{"formula": "TmBiTe3", "sg": "R3m", "xc": "r2SCAN+rVV10", "shear modulus G [GPa]": 20, "elastic modulus (E) [GPa]": 49}